{"compound": "hexagonal HfMo₂", "space_group": "P6₃/mmc", "system": "r2SCAN structure", "method": "r2SCAN with spin–orbit coupling + Boltzmann transport with a constant mean free path", "remark": "the same calculation in r2SCAN missed its lab check", "ordinary low-field Hall coefficient RH for B ∥ a at 295 K (negative for electrons) [×10⁻¹⁰ m³/C]": -2.22, "ordinary weak-field Hall coefficient at 295 K with the field along the c axis (negative for electron-like carriers) [×10⁻¹⁰ m³/C]": 5.42, "direction-averaged ordinary low-field Hall coefficient RH at 295 K (negative for electrons) [×10⁻¹⁰ m³/C]": 0.327}
{"compound": "a-InGaZnO₄ at a low density of 4.75 g/cm³", "system": "O atom (neighbours Ga at 1.94 Å (which has 4 O), Zn at 2.07 Å (4 O), In at 2.08 Å (4 O), Zn at 2.18 Å (4 O)), defect-free, quenched sample 8", "method": "r2SCAN ΔSCF", "remark": "not checked against measurements; a learned potential made the glass", "ΔEB(O 1s) with respect to the pristine-film O average [eV]": 0.48}
{"compound": "a-SiN:H with 20 at.% H (Si₄₄N₆₂H₂₆ model)", "system": "reaction Si-H + CH3OH → Si-OCH3 + H2 of one molecule with one Si-H bond, at one 1.47 Å bond picked as typical, with the attacked Si bonded to H at 1.47, N at 1.70, N at 1.73 and N at 1.78 Å, and the leaving H to 1 Si, at the transition state", "method": "r2SCAN+rVV10", "remark": "the glass is a bond-switching model", "Bader effective charge of the Si being attacked [e]": 3.07, "Bader charge of the leaving hydrogen [e]": -0.54, "atoms-in-molecules (AIM) net charge of the molecule's oxygen [e]": -1.33, "Bader charge of the transferred hydrogen [e]": 0.50}
{"compound": "α-GeSe", "system": "Ta dopant on a Ge site", "method": "HSE", "remark": "spin-orbit coupling matters here, and is left out; less sure for a partly filled d or f shell; a charge may not be stable", "transition level ε(+2/+3) measured from the VBM [eV]": 0.27, "transition level ε(+2/+3) measured down from the CBM [eV]": 1.10, "transition level ε(+1/+2) measured from the VBM [eV]": 0.38, "transition level ε(+1/+2) measured down from the CBM [eV]": 0.99, "transition level ε(0/+1) measured from the VBM [eV]": 0.60, "transition level ε(0/+1) measured down from the CBM [eV]": 0.77}
{"compound": "m-HfO₂", "system": "Cu dopant on a Hf site, charge 0, spin 1/2, about C1 symmetry, nucleus: Hf with 7 O at 2.06 to 2.16 Å, 2.06 Å from the atom with the most spin", "method": "PBEsol on HSE06 geometries", "remark": "a lower, rearranged state exists", "spin density integrated over the atom's Voronoi cell [electrons]": -0.014}
{"compound": "cubic RuAl", "space_group": "Pm3̄m", "system": "Ge dopant on a Ru site", "method": "RPBE", "remark": "not checked against measurements", "ΔEf relative to the most stable Ge site (Ru-rich limit set by E_f = 0 for a native defect) [eV]": 2.34, "ΔEf relative to the most stable Ge site (Al-rich limit set by E_f = 0 for a native defect) [eV]": 0.25, "ΔEf relative to the most stable Ge site (midpoint chemical potentials) [eV]": 1.30}
{"compound": "Si(001)-(2×1) surface covered with adsorbed hydrogen", "system": "band of the Si-H stretch of SiH2 bonded to two Si (the lower in wavenumber of 2 such; one mode per cell) at the reacting site before the step H* + H* → H2(g) (with one atom from each of two neighbouring top atoms that aren't dimerised (SiH-H and GeH-H); each site atom also has an outer H), 2.4 nm² cell", "method": "GGA-PBEsol", "mean internuclear distance r of the bonds taking part in the stretch [Å]": 1.509}
{"compound": "bare tungsten(110)", "system": "HfCl4 adsorbed on a full inhibitor layer of hexanethiol (bound by HexSH → C6H13S* + ½ H2; 6.1 per nm²), 1.48 nm² cell", "method": "r2SCAN+rVV10", "closest Hf···H contact, Hf of the molecule to H of an inhibitor [Å]": 2.91, "z-position of the precursor Hf relative to the top heavy atom of the undisturbed layer [Å]": 3.6, "total Bader charge of the adsorbed molecule [e]": -0.08}
{"compound": "amorphous In-Ga-Zn-O (In:Ga:Zn = 1:2:1)", "system": "O atom (bonded to 2 In and 1 Ga at 1.85 to 2.26 Å), defect-free, quenched sample 2", "method": "r²SCAN", "remark": "such values missed their lab check; a learned potential made the glass", "¹⁷O NMR quadrupolar coupling parameter C_Q [MHz]": 3.56, "EFG tensor asymmetry": 0.23}
{"compound": "dissociative electron ionisation of an isolated MnH(CO)₃ molecule giving neutral Mn(CO)₃, H⁺ and 2 outgoing electrons", "method": "r2SCAN-D4//ωB97X-D3(BJ)", "remark": "not checked against measurements; a ground state's spin is unsure", "Eth (thermochemical, 0 K) [eV]": 16.07}
{"compound": "the gas-phase reaction V(NCO)4 → V(NCO)3 + NCO", "method": "a collision-limit estimate on ωB97M-V//PBE0-D3(BJ)", "remark": "not checked against measurements; unsure, as CCSD(T) disagrees", "log10 of the upper-bound first-order rate constant (s⁻¹) in the high-pressure limit at 200 °C": -14.6, "log10 of the upper-bound first-order rate constant (s⁻¹) in the high-pressure limit at 300 °C": -8.9, "log10 of the upper-bound first-order rate constant (s⁻¹) in the high-pressure limit at 400 °C": -4.8}
{"compound": "bare TiN(100) surface", "system": "ordered monolayer of the carboxylic acid C13H10O2 (R-COOH → RCOO* + ½ H2, R = biphenyl-4-yl), 3.2 molecules per nm², 2 per cell", "method": "optB88-vdW on rev-vdW-DF2 geometries", "remark": "not checked against measurements", "SAM formation energy per molecule vs the unfunctionalized surface and gas-phase precursor (negative if exothermic) [eV]": -3.21}
{"compound": "hydroxylated monoclinic ZrO₂(1̄11) with a bridging OH coverage of 4.5 per nm², in which 0.8 OH per nm² have been replaced by Cl", "system": "reaction OH(surface) + HCl(g) → Cl(surface) + H2O(g), 1.33 nm² cell", "method": "RPBE//r2SCAN+rVV10", "remark": "not checked against measurements", "average ΔE of reaction over the coverage range from zero to the present coverage [eV]": -0.55}
{"compound": "cubic ZnSe", "space_group": "F4̄3m", "system": "shear displacement of 1/2[11̄0] across the (111) slip plane, in the shuffle set", "method": "HSE06 on r2SCAN geometries", "remark": "not checked against measurements", "γus (normal relaxation only) [mJ/m²]": 840}
{"compound": "TiSi2", "space_group": "Fddd", "system": "free-standing 1.07 nm thick (001) film, with a the shortest axis and c the longest, 5 atomic layers, with 5.1 F atoms/nm² adsorbed in an ordered layer on the top face, 300 K, current along [100]", "method": "PBEsol on rescaled r2SCAN geometries", "remark": "not checked against measurements; for the clean film: functionals differ widely on its moments", "ballistic conductance ratio G/G_clean (same crystallographic direction)": 0.808}
{"compound": "H2O adsorbed on Mo(110) precovered with 10.7 O per nm²", "system": "1.12 nm² cell", "method": "r2SCAN+rVV10//rev-vdW-DF2", "remark": "the same calculation in rev-vdW-DF2 missed its lab check on clean surfaces; the layer rearranges into a lower form than its reference", "ΔE_ads (negative for stable adsorption) [eV]": -0.96, "shift in adsorption energy vs. the clean surface (positive if weaker) [eV]": -0.16}
{"compound": "SiCl₄ on the bare (111) surface of bixbyite In₂O₃", "system": "coverage 0.56 per nm², intact", "method": "ωB97M-V//r2SCAN+rVV10", "remark": "not checked against measurements; at best metastable, as a reacted form is lower in r2SCAN+rVV10", "binding energy to the surface (negative if bound) [eV]": -0.77}
{"compound": "cation-anion co-doped m-ZrO₂ (P21/c), Y on 3.12% of cation sites, F on 1.56% of anion sites", "system": "stress-free, one quasi-random Zr31YO63F cell", "method": "r2SCAN+rVV10", "remark": "not checked against measurements", "calculated band gap (counting any defect levels) [eV]": 4.17}
{"compound": "amorphous Si₃N₄ surface with 4.3 NH₂ nm⁻² and 4.3 NH nm⁻²", "system": "acetylacetone (enol) adsorbed, 1.16 nm² cell", "method": "transition-state theory on optB88-vdW//r2SCAN+rVV10", "remark": "not checked against measurements; one patch of a glass that a learned potential made; the slab has a lower form", "Arrhenius activation energy of molecular desorption at 250 °C [eV]": 0.73, "common logarithm of k_des in s⁻¹ for the molecularly adsorbed species leaving intact at 150 °C": 8.6, "common logarithm of k_des in s⁻¹ for the molecularly adsorbed species leaving intact at 250 °C": 10.3, "common logarithm of k_des in s⁻¹ for the molecularly adsorbed species leaving intact at 350 °C": 11.4, "common logarithm of k_des in s⁻¹ for the molecularly adsorbed species leaving intact at 450 °C": 12.2}
{"compound": "sellaite (MgF₂)", "system": "interstitial P", "method": "DD-RSH-CAM", "remark": "a lower state may be missing; this method missed its lab check on levels", "zero-phonon line for hole capture in charge state +2 [eV]": 7.55, "lattice relaxation energy for hole capture by the +2 charge state [eV]": 3.59, "mean energy of the phonons coupled to hole capture by a centre of charge +2 [meV]": 50, "lower bound on the electron–phonon coupling strength (Huang–Rhys S) for hole capture at defect charge +2": 72.0, "classical barrier for nonradiative hole capture in charge state +2 [eV]": 1.09, "peak photon energy emitted if hole capture by the +2 charge state is radiative [eV]": 3.96}
{"compound": "adsorbed SiCl₃ on the Ni-terminated (100) surface of δ-Ni₂Si (axis convention b < a < c)", "method": "rev-vdW-DF2", "remark": "this method missed its lab check", "E_f [HCl(g)/SiH₄(g)/H₂(g) reference] [eV]": -3.96}
{"compound": "gaseous SiFClBrI", "system": "name: bromochlorofluoroiodosilane", "method": "binary-encounter-Bethe (BEB) theory on Hartree-Fock orbitals with an ωB97M-V threshold", "remark": "not checked against measurements", "total electron-impact ionization cross section at 100 eV [Å²]": 13.7, "total electron-impact ionization cross section at 200 eV [Å²]": 10.6, "total electron-impact ionization cross section at 500 eV [Å²]": 6.09, "total electron-impact ionization cross section at 1000 eV [Å²]": 3.66}
{"compound": "Sc-Nb co-doped m-HfO₂ (P21/c), 6.25 cat% Sc and 6.25 cat% Nb", "system": "stress-free, one quasi-random Hf28Sc2Nb2O64 cell", "method": "GGA-PBEsol", "mean static k value at fixed strain": 19.2, "lowest principal static κ at fixed strain": 15.5, "second-largest principal static permittivity at constant strain": 20.0, "maximum principal static dielectric constant, strain-clamped": 22.1}
{"compound": "co-substituted Mg_Al–O_N pair at the 180° (213̄0) DW in wurtzite-phase AlN", "system": "an IDB* with a kink every 2½ cells, whose step moves those kinks, charge 0, defect at (0.333, 0.667, 0) and (-0.333, 0.333, 0) of the non-polar parent's cell, one defect per 82 Å² of wall", "method": "r2SCAN+rVV10", "min. Mg bond length (most stable DW site) [Å]": 1.98, "QB(Mg), lowest-energy site at the wall [e]": 1.70, "min. O bond length (most stable DW site) [Å]": 1.84, "QB(O), lowest-energy site at the wall [e]": -1.79, "distance from Mg to its nearest bonded neighbour in the preferred domain [Å]": 1.99, "Bader partial charge of the magnesium atom in its preferred domain [e]": 1.70}